DFT results

When Si substituting for Al paired with C substituting for N at the 180° domain wall on (112̄0) in wurtzite AlN (armchair inversion domain boundary, charge state 0, defect pair at (0.333, 0.667, 0) and (0.333, 0.667, -0.5) in the nonpolar parent cell, wall area 107 Å² per pair) is calculated with r²SCAN+rVV10, the shortest bond of C (in its preferred domain) is 1.79 Å and the Bader charge of C (in its preferred domain) is -3.05 e.